Formula, System, Theory, Remark, "Ce segregation energy relative to the film center, negative when favorable [eV per Ce]"
a free-standing (-111) film of 6 cation layers cut from monoclinic (P21/c) Hf0.5Zr0.5O2, "Hf and Zr in alternate planes, bare, doped with 1 Ce for Hf per 44 Å² cell, dopants in the second cation layer", PBEsol on r2SCAN+rVV10 geometries, the same calculation in r2SCAN+rVV10 missed its lab check, -0.043